Calculated properties

Formula; Space group; System; experimental value; Method; Formation energy [eV/atom]
Rh2O3; R-3c; no spin; Rh2O3 (phase not stated): formation enthalpy -91.5 kcal/mol (298 K); DFT-r2SCAN; -0.89
Ca3In2Ge3O12; Ia-3d; -; -; DFT-r2SCAN; -2.42
BaCuSe₃Y; Cmcm; -; -; DFT-HSE06; -1.83
Hf5CSb3; P63/mcm; -; -; DFT-r2SCAN; -0.67
Po(NS)(NS2)7(AsF6)8; Cm; -; -; rev-vdW-DF2; -1.45
monoclinic Mo₄O₁₁; -; -; formation enthalpy -1.9579 eV/atom (mP60, single crystal, 298.15 K, derived from peritectic phase equilibrium); DFT-r2SCAN; -2.11
AlBa₃O₅; I4/mcm; -; -; r²SCAN+rVV10; -2.91
Ba3Zn2Ga; C2/c; -; -; DFT-PBEsol; -0.24